Simulation summary

Q: What does HSE give for 8H-SiC (P6₃mc, hexagonal)?
A: The theoretical E_g (direct) is 3.86 eV, the D_calc is 3.24 g/cm3 and the formation energy with respect to competing phases is -276 meV atom⁻¹.
Measurements on SiC (3C, F-43m) find a smallest direct gap of 6.0 eV (298 K). Measurements on SiC (4H, P63mc) find a density of 3.21 g/cm³.

Q: What does r²SCAN give for tetragonal Ga₂MgGeN₄ (I-4, tetragonal)?
A: The theoretical E_g (direct) is 2.46 eV.